trigonal Al<sub>2</sub>AsSb (space group P3m1), -2% (0001) biaxial strain; PBEsol (remark: without LO-TO splitting); maximum zone-center phonon frequency (no LO-TO splitting) 364 cm^-1
MgZn4S4Se (space group R3m), +2.4% biaxial strain in the (0001) plane; PET-MAD-S 1.6 (machine-learned potential); energy relative to the unstrained structure 9.649 meV/atom; ⟨σ<sub>∥</sub>⟩ (tension positive) 3.043 GPa
cubic Al<sub>3</sub>BN<sub>4</sub> (space group P-43m), +2.4% (001) biaxial strain; PBEsol (remark: without LO-TO splitting); maximum zone-center phonon frequency (no LO-TO splitting) 750 cm^-1
cubic PbNiCoFe (space group F-43m); PET-OMat-S (machine-learned potential); softest optical mode frequency at q = 0 (negative if unstable) 105.9 cm^-1